Simulation summary

According to PBEsol on HSE06 geometries, Ga on Al's site next to N on O's site in α-Al2O3 (R-3c) (charge 0, spin 1/2, about C1 symmetry, nucleus: Al with 5 O at 1.86 to 2.00 Å and 1 N at 1.89 Å, 1.89 Å from the atom with the most spin) (remark: the isotropic part lacks core polarization) has an isotropic hyperfine parameter a for ²⁷Al of -19.9 MHz and a b(²⁷Al) = (A∥ − A_iso)/2 of 1.31 MHz.
At the DD-PBE0 on HSE06 geometries level, the Ge–Y complex (Ge_Al–Y_Al) in wurtzite aluminum nitride (P63mc) (charge 0, spin 1/2, about C1 symmetry, nucleus: Al with 4 N at 1.87 to 1.90 Å, 3.17 Å from the atom with the most spin) (remark: this charge is never the stable one; the isotropic part lacks core polarization) shows an isotropic hyperfine parameter a for ²⁷Al of 20.7 MHz and a b(²⁷Al) = (A∥ − A_iso)/2 of 1.66 MHz.